We ran hybrid DFT (HSE06) on SrCa3Po4 (Pm-3m) and found that its formation energy is -1.60 eV per atom.
We ran DFT (r2SCAN) on In2Pd6B (Fm-3m, cubic) and found that its formation energy is -0.53 eV per atom.
When SrNi2Sn2 (I4/mmm, tetragonal) is calculated with RPA@r²SCAN, the formation energy is -0.40 eV per atom.
When ZrTiMo2Si2 (Pmn21, orthorhombic) is calculated with r²SCAN+SOC, the formation energy is -0.70 eV per atom.
When SnSi5C3Ge3 (P3m1) is calculated with DFT (PBEsol), the formation energy is 0.22 eV per atom.
We ran PET-OMat-S (machine-learned potential) on LaNiRuIn2 (P4/nmm) and found that its formation energy is -0.23 eV per atom.
We ran DFT-LDA on Ta2ReS4Se2 (P3m1, trigonal) (remark: doubtful: it includes the strain energy of another functional's geometry) and found that its formation energy is -0.87 eV per atom.
We ran DFT-LDA on Ba2PtCu (R3m) and found that its formation energy is -0.43 eV per atom.
We ran hybrid DFT (HSE06) on Mg2NiO4 (Cmmm, orthorhombic) and found that its formation energy is -2.01 eV per atom.
When MgZrPdZn (F-43m, cubic) is calculated with DFT (PBEsol), the formation energy is -0.50 eV per atom.
When Ti3TaIn2C2 (P3m1) is calculated with DFT (PBEsol), the formation energy is -0.71 eV per atom.
When hexagonal tantalum diboride is calculated with DFT (r2SCAN), the formation energy is -0.66 eV per atom. As measured, it has a formation enthalpy of -209.3 kJ/mol (hexagonal).